DFT results

transition-state theory on HSE06-D3(BJ)//r2SCAN+rVV10 run on β-Si3N4(0001) surface with 6.0 F atoms and 6.0 NH groups per nm², etch step (*N)SiF3 + CH3F(g) → *N(CH3) + SiF4(g) (CH3F breaking the last Si-N back bond; once the site has reacted with 2 HF), 1.50 nm² cell (remark: r2SCAN+rVV10 missed its lab check on barriers) finished: log10 of the elementary-step rate per free surface site in s⁻¹ from the gas at p = 1 Torr and T = 25 °C = -51.1, log10 of the elementary-step rate per free surface site in s⁻¹ from the gas at p = 1 Torr and T = 250 °C = -28.6, log10 of the elementary-step rate per free surface site in s⁻¹ from the gas at p = 1 Torr and T = 600 °C = -16.4, log base 10 of the per-second reaction rate constant of the adsorbed species at 25 °C = -46.1, log base 10 of the per-second reaction rate constant of the adsorbed species at 250 °C = -21.7, log base 10 of the per-second reaction rate constant of the adsorbed species at 600 °C = -8.6